First-principles data

compound  symmetry  case  functional  remark  result
Pca2₁ ZrO2:N (3.12% anion-site substitution, 1.56% of O sites vacant for charge compensation)  -  (111) film at -2% biaxial strain, Zr32O61N2 cell  r²SCAN+rVV10  not checked against measurements  mean strain-clamped static permittivity, electronic plus ionic 24.5; static relative permittivity εr along the film normal at constant strain 25.8; mean optical dielectric constant 5.14; εa at fixed strain (static, long axis) 20.7; clamped static relative permittivity along b 24.6; ε33^S (static, polar axis c) 28.3
near-interfacial Si DB (back bonds to 2 O and 1 Si) in the SiO2/Si0.75Ge0.25(110) structure with Si0.75Ge0.25 constrained in-plane to the Si lattice  -  1.4 Å into the amorphous SiO2 from interface 1, total charge +1, reaction: Si-H + H on an anion → bare Si + H2  HISS + transition-state theory with a kT/h prefactor  one path at one site in one model; the same calculation in HSE06 missed its lab check  log10 of the zero-point-energy-corrected forward reaction frequency in Hz (s⁻¹) at 125 °C 7.7; log10 of the zero-point-energy-corrected forward reaction frequency in Hz (s⁻¹) at 400 °C 10.1; base-10 logarithm of the reverse rate constant (s⁻¹) including zero-point energy at 125 °C 8.0; base-10 logarithm of the reverse rate constant (s⁻¹) including zero-point energy at 400 °C 10.2
CH2NH* → CH2* + NH* on the Ni/Si-terminated NiSi(010) surface (b < a < c)  -  -  rev-vdW-DF2  not checked against measurements  ΔrE for separately adsorbed species -0.53 eV
Si4O5N2/Si(001)  -  Si dangling bond (backed by three Si, a model of the Pb1 centre) near the interface, 1.0 Å into the Si from interface 2, total charge +1, reaction: Si-H + H in a bond of the channel → bare Si + H2  HSE06  one path at one site in one model; the H2 is bound to the site; this method missed its lab check  activation energy of the reverse reaction 0.49 eV
beta-Si3N4  P63/m  vacancy of Si next to interstitial H, charge -3, atom: Si with 4 N at 1.62 to 1.79 Å, 2.9 Å from the defect  r²SCAN  -  Si Bader charge q (ground state) 3.08 e; Δq_Bader(Si) relative to the pristine bulk 0.00 e
Si(100)-(2×1):F with one F per dimer Si atom  -  one impact of a neutral 25 eV Ar atom, incident along the normal, on a line that passes 1.31 Å from Si 2.5 Å below the top and 0.63 Å from Si 3.9 Å below the top, slab at 0 K, depths below the host's highest atom, negative above it  r²SCAN molecular dynamics  one trajectory, not a mean  instantaneous slab kinetic energy (t = 1.2 fs) 0.00 eV; instantaneous slab kinetic energy (t = 7.1 fs) 0.00 eV; instantaneous slab kinetic energy (t = 13 fs) 0.01 eV; instantaneous slab kinetic energy (t = 19 fs) 0.10 eV; instantaneous slab kinetic energy (t = 25.1 fs) 0.42 eV; instantaneous slab kinetic energy (t = 31.3 fs) 0.75 eV
tetragonal (P42/nmc) HfO2  -  clamped to the polar phase's (101) plane at -2% biaxial strain, in its own lowest orientation  PBEsol  not checked against measurements  shortest pseudocubic lattice parameter 4.917 Å; intermediate pseudocubic lattice parameter 5.073 Å; longest pseudocubic lattice parameter 5.190 Å
pristine Si0.5Ge0.5(100) with tilted dimers in a p(2×2) arrangement  -  Ge2H6 adsorbed, 1.22 nm² cell, gas at 10 Pa  transition-state theory on optB88-vdW//r²SCAN+rVV10  not checked against measurements; one random arrangement of the alloy  log10(equilibrium coverage) of the molecularly adsorbed species at 250 °C, as a fraction of sites and with reactions neglected -6.0
bond-breaking step CH3OH* → CH2OH* + H* on fluorine-precovered molybdenum (110), 7.1 F nm⁻²  -  1.12 nm² cell  harmonic transition-state theory on rev-vdW-DF2  this method missed its lab check on clean surfaces' barriers; the barrier may be too high, as the path starts above the reactants' lowest state; the layer rearranges into a higher form than its reference, and a lower one may exist  log10 of the rate constant of the forward reaction in s⁻¹ at 200 °C 3.6; log10 of the rate constant of the forward reaction in s⁻¹ at 300 °C 5.2; log10 of the rate constant of the forward reaction in s⁻¹ at 400 °C 6.3
fluorinated β-Ga2O3(010), with 11.6 F per nm²  -  reaction GaBr* + F* + HBr(g) → GaBr2* + HF(g) at a top Ga atom (originally bonded to 3 F and 2 O), 1.37 nm² cell  rev-vdW-DF2//r²SCAN+rVV10  not checked against measurements; a state may be metastable; the surface is metastable, as it has a lower form  reaction energy of the ligand's uptake -0.05 eV
Ge-alloyed SrTiO3 perovskite with 1 Ge on the Ti sublattice per 4 formula units  -  stress-free, space group P4/m, pseudocubic axes a ≤ b ≤ c  r²SCAN+rVV10  not checked against measurements  a-axis lattice constant 3.869 Å; lattice constant b 3.869 Å; unit cell parameter c 3.875 Å; volume per formula unit 58.01 Å³; avg. ∠M–X–M (X = anion linking MX₆ octahedra) 176.8 degrees
amorphous In-Zn oxide (In:Zn = 1:2)  -  In atom (bonded to 6 O; 3.86 Å from the defect) at an O vacancy holding one H (charge -1; as H on metal; the missing O was bonded to 2 In and 2 Zn; nearest metals Zn at 1.9 Å, Zn at 2.0 Å, In at 2.2 Å, In at 2.4 Å and Zn at 3.3 Å)  HSE06 on r²SCAN geometries  such values missed their lab check, which had only other elements; a learned potential made the glass; it may ionize in a larger cell; metals trap two of the electrons, and in HSE06 such forms are almost never as stable as charge +1; the sign means little, as η is near 1  ¹¹⁵In C_Q -94 MHz
gaseous GeF4(OMe2)⁻  -  doublet, in loosely held pieces, anion of: (dimethyl ether)tetrafluorogermanium  ωB97X-D3(BJ)  -  net atomic charge of germanium in the Hirshfeld scheme 0.36 e; Hirshfeld q_min(F) -0.35 e; highest Hirshfeld charge on any F atom -0.29 e; net Hirshfeld spin population at the Ge site 0.62; lowest Hirshfeld atomic spin density among the F atoms 0.04; maximum Hirshfeld atomic spin population for F 0.15
amorphous In-Ga-Zn oxide (In:Ga:Zn = 3:1:2)  -  Zn atom (bonded to 5 O; 3.50 Å from the defect) at an O vacancy holding one H (charge +1; as H on metal; the missing O was bonded to 2 In and 1 Ga; nearest metals In at 2.0 Å, In at 2.4 Å, Ga at 2.4 Å, Ga at 3.2 Å and Zn at 3.5 Å)  HSE06 on r²SCAN geometries  such values missed their lab check; a learned potential made the glass  ⁶⁷Zn quadrupole coupling constant (C_Q) 21.4 MHz
gaseous Zn2Cl4 in the saturated vapor over solid ZnCl2  -  framework structure, space group P21/c, 12 formula units per primitive cell  r²SCAN+rVV10//rev-vdW-DF2  the same calculation in rev-vdW-DF2 missed its lab check on differences between like compounds; melting and decomposition are ignored  vapour-phase mole fraction at the temperature where the vapour pressure reaches 1 Torr 0.015
non-crystalline Al2O3 with 7.2 surface OH groups per square nanometer  -  reaction O-H* + Mo(cht)(CO)3 → O-Mo(CO)3(cht·H)* (Mo(cht)(CO)3 = tricarbonyl(cycloheptatriene)molybdenum), 1.11 nm² cell, gas at 10 Pa  transition-state theory on ωB97M-V//r²SCAN+rVV10  r2SCAN+rVV10 missed its lab check on sticking probabilities; a lower path may exist; includes a surface proton's move; one patch of a glass that a learned potential made; the product can fall back, so it assumes a further step that takes 1 s; the slab has a lower form; with estimated vibrations  log10 of net reaction events per site per second at 150 °C, disregarding competing reactions -11.2; log10 of net reaction events per site per second at 250 °C, disregarding competing reactions -12.0; log10 of net reaction events per site per second at 350 °C, disregarding competing reactions -12.5; log10 of net reaction events per site per second at 450 °C, disregarding competing reactions -12.9
amorphous indium-gallium oxide (1:5 In:Ga)  -  O atom (bonded to 3 Ga; 2.42 Å from the defect) at interstitial H (charge -1; as H on metal; nearest metals Ga at 1.7 Å, Ga at 1.8 Å, Ga at 2.3 Å, Ga at 2.8 Å and In at 3.3 Å)  r²SCAN  such values missed their lab check; a learned potential made the glass; usually not the lowest form at this charge  ¹⁷O quadrupolar coupling constant C_Q 5.28 MHz; electric-field-gradient (EFG) asymmetry η 0.61
amorphous SiBCN (hydrogen content 8 at.%, cell composition Si28B24N54C8H10)  -  one triplet O2 molecule, at one cell's bottleneck, in a ring of 5 Si, 4 B, 1 C and 8 N atoms, centred 1.67 Å from the nearest atom of the undisturbed glass, closest contact O to H 1.85 Å  r²SCAN+rVV10  not checked against measurements; the glass is a bond-switching model; the search can miss sites where the gas takes an electron or reacts; for the intact gas, which may also react with the glass; another electronic state may be lower  permeation barrier (highest point on the lowest-barrier path through the glass, relative to the free gas) 0.31 eV; diffusion barrier (highest point on the lowest-barrier path through the glass, relative to the lowest-energy site) 0.69 eV; ZPE-corrected minus uncorrected permeation barrier 0.03 eV
gaseous Sn(OEt)  -  name: ethoxotin  r²SCAN-D4//ωB97X-D3(BJ)  not checked against measurements  first vertical ionization energy 6.74 eV; adiabatic ionization potential 6.40 eV; vertical electron affinity (VEA) 0.92 eV; adiabatic electron affinity 1.08 eV; first VDE of the corresponding monoanion 1.16 eV
bcc W(100) with a single O adatom per supercell  -  161 Å² surface cell  r²SCAN  the bare face reconstructs in this cell  avg. W-O bond length, deposit–substrate 1.93 Å
bare Co(0001) surface  -  ordered monolayer of the carboxylic acid C5H10O2 (R-COOH → RCOO* + ½ H2, R = butyl), 3.81 molecules per nm², 1 per cell  rev-vdW-DF2  -  no. of gauche bonds in tails 0 per cell; ⟨N_bonds⟩ (molecule–surface) 2 per molecule; mean molecule–substrate oxygen–cobalt bond distance 1.97 Å
CF2 + H⁻ channel of DEA to gaseous CHF2  -  -  CCSD(T)//ωB97X-D3(BJ)  not checked against measurements  thermochemical threshold at 0 K 1.94 eV
gas-phase dissociation Et2S2⁻ → CH3CHSSCH2CH3⁻ + H  -  parent molecule: diethyl disulfide  ωB97M-V//ωB97X-D3(BJ)  not checked against measurements  dissociation energy D_0 2.66 eV
non-crystalline SiCN hydrogenated to 39 at.% H (cell formula Si36N22C28H54)  -  reaction Si-N + NH3 → Si-NH2 + H-N of one molecule with one Si-N bond, at one 1.77 Å bond picked for a low transition state, with the attacked Si bonded to 2 N and 2 C, and the leaving N to 1 H and 2 Si at angles of 116° and 118° to the bond  rev-vdW-DF2 on r²SCAN+rVV10 geometries  the same calculation in r2SCAN+rVV10 missed its lab check on reaction energies; the glass is a bond-switching model  reaction energy relative to the gas-phase molecule and the pristine glass (negative = exothermic) -0.15 eV
bare Ru(0001)  -  bis(ethylcyclopentadienyl)ruthenium adsorbed on a full inhibitor layer of 3-hexyne (bound by hexyne → C6H9* + ½ H2; 3.2 per nm²), 1.57 nm² cell, gas at 10 Pa  transition-state theory on r²SCAN+rVV10  not checked against measurements; with estimated vibrations  log10(equilibrium coverage) of the molecularly adsorbed species at 250 °C, as a fraction of sites and with reactions neglected -7.8
amorphous multicomponent oxide with In, Ga and Zn cations in a mole ratio of 2:1:1  -  O atom (bonded to 3 In; 3.22 Å from the defect) at an O vacancy (charge +2; the missing O was bonded to 2 In and 1 Zn; nearest metals In at 2.5 Å, In at 2.5 Å, Zn at 2.6 Å, Ga at 2.7 Å and Ga at 3.4 Å)  LAK on r²SCAN geometries  such values missed their lab check; a learned potential made the glass  ¹⁷O quadrupolar coupling constant C_Q 5.07 MHz
the gas-phase reaction Ir(iPr-amd)(chd) → Ir(chd) + iPr-amd  -  chd: 1,3-cyclohexadiene, iPr-amd: N,N'-diisopropylacetamidinato  ωB97M-V//PBE0-D3(BJ)  not checked against measurements  bond dissociation enthalpy (BDE) at 298 K 497.6 kJ/mol; ΔrG (298 K, 1 bar) 434 kJ/mol; ΔrG (500 K, 1 bar) 387 kJ/mol; ΔrG (700 K, 1 bar) 341 kJ/mol
Y  P63/mmc  coherent twin boundary on (10-11)  LDA on r²SCAN geometries  not checked against measurements  fault energy per unit area 45.2 mJ/m²
HfZrO4  Pc, No. 7  nitrogen at an interstitial site, polar orthorhombic phase, Hf and Zr in alternate (001) planes, charge +1, atom: O with 1 N at 1.41 Å, 2 Zr at 2.13 to 2.26 Å and 1 Hf at 2.62 Å, 1.4 Å from the defect  PBEsol ΔSCF on r²SCAN geometries  such values missed their lab check  O 1s BE shift referenced to the same crystallographic site in the pristine host 2.31 eV; O 1s BE shift referenced to the mean over O sites in the pristine host 2.09 eV
HfO2:Al (6.25 cat%) in the monoclinic P21/c phase with compensating V_O on 1.56% of sites  -  clamped to the polar phase's (111) plane at +2% biaxial strain, in its own lowest orientation, one quasi-random Hf30Al2O63 cell  r²SCAN+rVV10  -  average transverse effective charge Z*T of Al 3.37 e; average transverse effective charge Z*T of Hf 5.11 e; average transverse effective charge Z*T of O -2.54 e
clean TiN(100)  -  reaction SiMe(NMe2)3 → C7H20N3Si* + H* (by C-H scission, on the surface's metal atoms; SiMe(NMe2)3 = tris(dimethylamino)(methyl)silane), 1.16 nm² cell  optB88-vdW//r²SCAN+rVV10  not checked against measurements  energy of the adsorbed products relative to the separated reactants -0.75 eV
adatom on Cu(111)  -  reaction Cu* + H(Me2amd)(g) → Cu(Me2amd)* + 0.5 H2(g) (Me2amd = N,N'-dimethylacetamidinate) at the added Cu atom (originally bonded to 3 Cu), 1.37 nm² cell  rev-vdW-DF2//r²SCAN+rVV10  not checked against measurements  reaction energy of the ligand's uptake -0.83 eV